Simulation summary

ZrSn3O8 (space group P-421m, No. 113) by the study of doping limits (r2SCAN, against HSE06's band edges) → VBM-referenced Fermi energy at the hole-doping limit 0.88 eV, n-type doping limit (E_CBM − E_F) -0.85 eV
Ba2SrAs2 (space group P21/c, No. 14) by r2SCAN meta-GGA → high-frequency dielectric constant ε_∞ (r2SCAN) 6.75